Computed values

Calculations on an oxygen substitutional on fluorine (site 2 of 2) in MnAg2F6 (space group C2/m, monoclinic) (doped with 8.33% oxygen) with optPBE-vdW yield a net spin magnetisation per cell of 5 μB and a maximum site-projected spin moment of 2.716 μB.

With MACE-MPA-0 (machine-learned potential), we obtain for Sn2CdBeAs4 (space group I-42m, tetragonal) an elastic tensor component C44 of 30.86 GPa, a Voigt-Reuss-Hill Poisson ratio ν_VRH of 0.331, a polycrystalline longitudinal sound velocity of 4.054 km/s, a S-wave velocity of the polycrystalline material of 2.037 km/s and a Debye characteristic temperature from elastic data of 230.3 K.

Calculations on Sn3IrMn2Sc3 (space group Amm2, orthorhombic) with GGA-PBEsol yield a formation energy of -0.47 eV/atom.

Calculations on the In2Pd(100) surface (space group I4/mcm, tetragonal) (slab thickness = 13.1 Å) with r2SCAN+D3(BJ) yield a workfunction of 3.89 eV.

With GGA-PBEsol, we obtain for Hf3Al2 (space group P42/mnm) a V/N of 19.2 A^3/atom.

Calculations on a neutral tellurium-on-vanadium antisite defect in Pt2VS4Te2 (space group P-1, triclinic) (36 atoms per supercell, pure elements as reference) with r²SCAN (remark: doubtful: it includes the strain energy of another functional's geometry) yield a ΔEf of 2.83 eV.

Calculations on the SrSbS2I(010) surface (space group P21/m, monoclinic) (slab thickness = 7.9 Å) with HISS (remark: doubtful: it includes the strain energy of another functional's geometry) yield a γ_surf of 0.27 J/m².

Calculations on a (001)-oriented surface of lithium oxide (Li2O) (space group P42/mnm, tetragonal) (slab thickness = 13.8 Å) with r²SCAN yield an ionization potential of 5.05 eV.

With HSE12s+SOC, we obtain for the ordered Ta0.5Nb0.5C(11-20) surface (space group R3m, rhombohedral) (slab thickness = 9.3 Å) a D(E) averaged from about 0.2 eV below to about 0.2 eV above EF of 0.222 states/eV per atom.

Calculations on a (0001)-oriented surface of beryllium oxide (BeO) (space group P63/m, hexagonal) (slab thickness = 4.1 Å) with TASK yield an ionization potential of 7.45 eV.

With OFR2, we obtain for Sc2AsSe (space group R-3m) a D(E) averaged from about 0.4 eV below to about 0.4 eV above EF of 0.427 states/eV per atom.

Calculations on Au8PdMg2 (space group C2/m, monoclinic) with mBEEF yield a D(E) averaged from about 0.4 eV below to about 0.4 eV above EF of 0.272 states/eV per atom.

With PBEsol+D3(BJ), we obtain for the (001) surface of rock-salt NaCl (space group Fm-3m) (11.2 Å film) an ionization potential of 6.75 eV. Experiment gives NaCl (Fm-3m) an ionisation energy of 9 eV.

Calculations on the PdBaO3(100) surface (space group C2/m, monoclinic) (slab thickness = 4.9 Å) with HISS yield a calculated minimum direct energy gap of 4.266 eV.

With HSE, we obtain for an iron substitutional on manganese in Ni3Mn (space group P63/mmc, hexagonal) (substituted fraction x = 1/6) (remark: doubtful: the cells may be in different spin or electronic states, so their differences needn't come from the stated change) an energy of substitution of -0.37 eV.

Calculations on MnFe5Ni6 (space group C2/m) with GGA-PBEsol (remark: without LO-TO splitting) yield a maximum zone-center phonon frequency (no LO-TO splitting) of 304 cm⁻¹.

With r2SCAN+SOC, we obtain for a gallium substitutional on platinum in PdPt6La2B (space group R-3m, rhombohedral) (substituted fraction x = 1/24) a D(E) averaged from about 0.4 eV below to about 0.4 eV above EF of 0.449 states/eV per atom.

With GGA-PBEsol, we obtain for RhIr2Cr (space group I4/mmm, tetragonal) a formation energy of -0.13 eV/atom.

Calculations on Sr3Mg3Sn2O (space group P1) with SevenNet-l3i5 (machine-learned potential) yield a V/N of 27.1 A^3/atom.

Calculations on a neutral iridium-on-niobium antisite defect (site 1 of 2) in AlIrMo4Nb2 (space group Pm, monoclinic) (32-site supercell) with mBEEF yield a D(E) averaged from about 0.4 eV below to about 0.4 eV above EF of 0.875 states/eV per atom.

Calculations on the Ir2CaSiGe(100) surface (space group I4mm, tetragonal) (slab thickness = 8.2 Å) with DFT-LDA yield a workfunction of 4.48 eV.

Calculations on a tin substitutional on aluminum (14-fold site) in Al2Fe (space group Fd-3m, cubic) (substituted fraction x = 1/16) with DFT-LDA yield a D(E) averaged from about 0.4 eV below to about 0.4 eV above EF of 0.667 states/eV per atom, a net spin magnetisation per cell of 0.004 μB and a maximum site-projected spin moment of 0.013 μB.

With rev-vdW-DF2, we obtain for the (111) surface of Ba2MgH6 (space group Fm-3m) (9.2 Å film) (remark: doubtful: it includes the strain energy of another functional's geometry) a γ_surf of 0.41 J/m².

Calculations on Al substituting for Pt (site 3 of 3) in La4Pt3Cu (space group Pmm2) (1 in 12) with BEEF-vdW (remark: doubtful: it includes the strain energy of another functional's geometry) yield an energy of substitution of 1.89 eV.

Calculations on ordered Zr0.25Ti0.75N (space group Pmmm, orthorhombic) with r²SCAN yield a D(E) averaged from about 0.4 eV below to about 0.4 eV above EF of 0.403 states/eV per atom.

With GGA-PBEsol, we obtain for a scandium substitutional on ruthenium in Ru2B3 (space group P63/mmc, hexagonal) (substituted fraction x = 1/16) an energy of substitution of 1.30 eV.

Calculations on the Sn4AuSb(010) surface (space group C2/c, monoclinic) (slab thickness = 8.7 Å) with WC (remark: doubtful) yield a D(E) averaged from about 0.2 eV below to about 0.2 eV above EF of 0.541 states/eV per atom.

With r2SCAN+SOC, we obtain for Cd substituting for Ag in Au3Ag2Bi3 (space group P63/mcm) (1 in 8) a D(E) averaged from about 0.4 eV below to about 0.4 eV above EF of 0.379 states/eV per atom.

Calculations on the AlCr(110) surface (space group Imma, orthorhombic) (slab thickness = 11.0 Å) with GGA-PBEsol (remark: doubtful) yield an average nearest-neighbor distance of 2.403 Å, a separation of the film's two opposite outermost atomic planes of 9.869 Å and a minimum atomic pair distance r_min of 2.195 Å.

With HSE, we obtain for Al8Mo2Ti (space group Cm, monoclinic) a D(E) averaged from about 0.4 eV below to about 0.4 eV above EF of 0.299 states/eV per atom.

Calculations on the half-Heusler NiTiSb(110) surface (slab thickness = 6.2 Å) with GGA-PBEsol yield a D(E) averaged from about 0.2 eV below to about 0.2 eV above EF of 0.731 states/eV per atom.

With HSE, we obtain for the ordered Cd0.4Zn0.6S0.6Se0.4(11-20) surface (space group R3m, rhombohedral) (slab thickness = 8.0 Å) an ionization potential of 6.48 eV.